Simulation summary

[ωB97M-V//ωB97X-D3(BJ)] gas-phase dissociation SbH(tBu)2⁺ → Sb(tBu)2⁺ + H (remark: not checked against measurements): fragmentation energy at 0 K = 2.28 eV
[rev-vdW-DF2] Zr(NMe2)4 adsorbed on clean Pd(111), non-dissociative adsorption, θ = 0.95 nm⁻²: d_min(Zr_ads-Pd_surf) = 2.79 Å
[r²SCAN+rVV10] α-cristobalite SiO2(101) with 4.9 single silanols per nm², reaction Sn-O-H* + SiCl4 → Sn-O-SiCl3* + HCl (next cycle's ligand exchange; following O-H* + SnCl4 → O-SnCl3* + HCl and then O-SnCl3* + H2O → O-SnCl2(OH)* + HCl and then O-SnCl2(OH)* + H2O → O-SnCl(OH)2* + HCl and then O-SnCl(OH)2* + H2O → O-Sn(OH)3* + HCl; the grafted Sn is bonded to one O and one OH of the surface), 1.63 nm² cell (remark: the starting surface has a lower form): saddle-point distance R(H···Cl) of the bond formed in the reaction = 1.92 Å, saddle-point distance R(Si···O) of the bond formed in the reaction = 1.71 Å, TS bond length of the scissile O-H bond = 1.02 Å, TS bond length of the scissile Si-Cl bond = 2.59 Å
[HSE06] diamond cubic silicon in Fd3̄m, #227, nearest-neighbor Au_{Si}–Se_{Si} pair, charge 0, spin 1/2, about Cs symmetry, nucleus: Au with 3 Si at 2.35 to 2.37 Å and 1 Se at 2.76 Å, part of the defect and with the most spin (remark: transition-metal guests' couplings missed their lab check; sensitive to the k-mesh; the orbital term is left out, and may be large): smallest-magnitude principal value of the ¹⁹⁷Au hyperfine tensor = -4.05 MHz, intermediate-magnitude principal value of the ¹⁹⁷Au hyperfine tensor = -61.6 MHz, principal component of the ¹⁹⁷Au HFC tensor with the largest absolute value = -71.1 MHz, core contribution to the ¹⁹⁷Au Fermi-contact term (A1c) = -6.00 MHz
[TASK] interstitial hydrogen close to the interface of SiO₂ with the (001) face of silicon (model 2), 1.2 Å into the Si from interface 1, bonded to 2 Si at charge +1, bonded to 1 O at charge -1 (remark: one site in one model; shallow levels aren't counted; the H stays a proton, with its electrons on the stack's own atoms): energetically favored charge state with EF at the VBM of silicon = 1 e, stable charge q with the Fermi energy at the bottom of the Si conduction band = -1 e
[HSE06] BN in F-43m, Sn migration by the vacancy mechanism, path: the lowest for long-range travel, on B's site, paired with a vacancy of B, charge -2 (remark: not checked against measurements): E_mig = 4.21 eV, activation volume for migration (positive when the barrier increases with pressure) = 1.2 Å3, biaxial strain sensitivity of the activation energy for migration, (001) plane, tension positive, signed minimum over orientations = -156 meV/%, rate of change of the diffusion barrier with equibiaxial tensile strain in the (001) plane, highest value over orientations = 174 meV/%, minimum strain derivative of the migration barrier over orientations, uniaxial stress along [110] (tensile strain positive) = -139 meV/%, (∂Em/∂ε)_max over orientations, uniaxial stress along [110], tension positive = 127 meV/%
[RPBE on r²SCAN geometries] substitutional lithium on an titanium site in a-Ti₄₂Si₈N₅₀, average over sites (remark: not checked against measurements; a learned potential made the glass; some hops differ from the host atom's; only 2 sites gave a value; sites were chosen for an easy hop of the host's atom): attractive interaction energy with a neighbouring Ti vacancy (negative if repulsive) = 0.11 eV, activation energy offset from titanium self-diffusion by vacancy hopping (migration energy difference minus vacancy binding energy) = -0.99 eV
[HSE06 ΔSCF on r²SCAN+rVV10 geometries] clean InAs(110) surface, Cl atom (in Cl3Ti; bonded to Ti; one of 3 alike) of the adsorbed product of the step TiCl4 → TiCl3* + Cl*, 0.64 nm⁻² coverage (remark: not checked against measurements; the product may have lower forms): Cl 2p3/2 BE shift (reference: Cl attached to Ti in TiCl₄ vapor) = -1.80 eV
[r2SCAN] N on O's site with added H near the interface of amorphous Al2O3 on amorphous InGaZnO4, 6.6 Å into the amorphous InGaZnO4 from interface 2 (remark: one site in one model; a metastable level in HSE06; the glass itself may hold the carrier; the passivant doesn't stay bonded at the defect; includes a wider rearrangement of the stack; an unsure charge correction; the same calculation in HSE06 missed its lab check): thermodynamic charge-state transition energy (+5/+4) measured from the valence band top of amorphous InGaZnO₄ = 0.51 eV
[a collision-limit estimate on CCSD(T)//PBE0-D3(BJ)] gas-phase reaction In(OAc) → In + OAc (remark: not checked against measurements; spin-orbit coupling is treated only roughly; the program warned about an electronic state): common logarithm of an upper bound on the high-pressure-limit rate constant in s⁻¹ at 200 °C = -31.0, common logarithm of an upper bound on the high-pressure-limit rate constant in s⁻¹ at 300 °C = -22.8, common logarithm of an upper bound on the high-pressure-limit rate constant in s⁻¹ at 400 °C = -17.0
[HSE06 on r²SCAN geometries] low-density amorphous InGaZnO₄ (5.53 g/cm³), Ga atom (bonded to 4 O; 3.87 Å from the defect) at an O vacancy with one H 4.3 Å away (charge +1; as H on metal; the missing O was bonded to 3 Ga and 1 Zn; the metals nearest to the vacant site are Ga at 2.1 Å, Zn at 2.2 Å, Ga at 2.4 Å, Ga at 2.5 Å and Ga at 3.1 Å) (remark: such values missed their lab check; a learned potential made the glass; the structure isn't a minimum in HSE06): C_Q(⁷¹Ga) = 16.5 MHz
[TASK on r²SCAN geometries] Cd-doped GaP (F-43m, 7.7×10²⁰ cm⁻³, 3.12% of Ga sites substituted), neutral dopants arranged periodically, fixed undoped r2SCAN cell, without spin-orbit interaction (remark: not checked against measurements): Fermi level position below the VBM in a rigid-band model of the undoped host with the same number of holes = 0.229 eV, DOS at the Fermi level in the rigid-band approximation (undoped host, same hole density) = 5.2e+21 per eV per cm³
[optB88-vdW//rev-vdW-DF2] SiBr₂CH₃(ads) → CH₃(ads) + SiBr₂(ads) on Mo/Si-terminated t-MoSi₂(110) (remark: not checked against measurements): ΔE of reaction with adsorbates at infinite separation = 0.52 eV
[HSE06 on r²SCAN geometries] iridium interstitial in amorphous SrTiO₃, EF at midgap (remark: not checked against measurements; a learned potential made the glass): ground-state charge state = 1 e
[HSE06] monoclinic hafnium oxide, point defect Agᵢ, charge 0, spin 1/2, about C1 symmetry, nucleus: O with 4 Hf at 2.06 to 2.38 Å and 1 Ag at 2.32 Å, 2.32 Å from the atom with the most spin (remark: this charge is never the stable one): ¹⁷O isotropic hyperfine coupling constant = -47.4 MHz, anisotropic ¹⁷O hyperfine coupling constant b (A∥ = a + 2b) = -9.32 MHz, oxygen-17 quadrupole coupling constant (QCC) = 1.04 MHz, quadrupolar asymmetry parameter ηQ = 0.53, integrated spin magnetization in the atom's Voronoi volume = 0.068 electrons, s-projected spin magnetization within the atom's PAW sphere = 0.005 electrons
[r²SCAN ΔSCF on r²SCAN+rVV10 geometries] bare Co(0001), C atom (bonded to 2 H and 2 C; one of 2 alike) of intact adsorbed butanal, coverage 1.19 per nm² (remark: not checked against measurements): initial-state part of the C 1s shift (relative to C bonded to 2 H and 2 C in gaseous butanal, a mean over 2 such atoms, after adding the adsorbate-free surface's work function) = 0.72 eV
[HSE06] monoclinic zirconia in P2₁/c, #14, nearest-neighbor C_{O}–Sr_{Zr} pair, charge -1, spin 1/2, on the O site with 3 Zr at a mean 2.09 Å, about C1 symmetry, nucleus: O with 3 Zr at 2.04 to 2.16 Å, 2.73 Å from the atom with the most spin: ¹⁷O isotropic hyperfine coupling constant = -8.80 MHz, anisotropic ¹⁷O hyperfine coupling constant b (A∥ = a + 2b) = -3.95 MHz, integrated spin magnetization in the atom's Voronoi volume = 0.032 electrons, s-projected spin magnetization within the atom's PAW sphere = 0.001 electrons, site-projected net spin of p character (PAW sphere) = 0.018 electrons
[ωB97X-D3(BJ)] gaseous Ir(CH2CHCHCH2)(CH3): total dipole moment = 1.72 D
[PBE0-D4//rev-vdW-DF2] the sublimation 1/2 Al2(C17H32N3)2(OMe)2(Me)2(s) → AlC19H38N3O(g) (C17H32N3 has SMILES CCN(CC)C(=NC1CCCCC1)[N-]C1CCCCC1), molecular crystal, space group C2/c, 2 formula units per primitive cell (remark: the same calculation in rev-vdW-DF2 missed its lab check on differences between like compounds): static-lattice sublimation energy = 160.0 kJ/mol, solid-to-gas enthalpy change at 298 K = 156.4 kJ/mol
[ωB97X-D3(BJ)] gas-phase protolysis Ni(CH2CHCH2)Cp + PH3 → Ni(PH2)Cp + CH3CHCH2: change in entropy from reactants to products at 298 K and 1 bar = 66.6 J/(mol K), reaction zero-point energy change ΔE_ZPE = 3.2 kJ/mol
[PBEsol] bare Mo(110), band of the C-H stretch of CH2 bonded to C and three Mo (the higher in wavenumber of 2 such; one mode per cell) at the reacting site after the step Et* → CH2=CH2* + H* (earlier: Et is adsorbed alone), 1.1 nm² cell (remark: such values missed their lab check in r2SCAN+rVV10; the product may have lower forms): harmonic frequency = 2931 1/cm
[r²SCAN on r²SCAN+rVV10 geometries] H-containing amorphous SiOCN (11 at.% H, simulated as Si₄₀O₄₀N₁₈C₁₀H₁₄), reaction Si-C + HCl → Si-Cl + H-C of one molecule with one Si-C bond, representative 1.88 Å bond, attacked Si with 2 O, 1 N and 1 C neighbours, leaving C with 4 Si neighbours at 105°, 111° and 122° to the bond (remark: not checked against measurements; the glass is a bond-switching model): ΔE(free molecule + empty glass → pre-reaction complex) = -0.20 eV
[r2SCAN] rock salt GaN with P on 2.08% of the anion sites, stress-free, Ga48PN47 cell (remark: not checked against measurements): a lattice parameter = 4.242 Å
[r²SCAN-D4//ωB97X-D3(BJ)] the gas-phase dissociative ionization e⁻ + Nb(iPr)F4 → NbF4 + iPr⁺ + 2 e⁻ (remark: not checked against measurements): thermochemical threshold at 0 K = 9.51 eV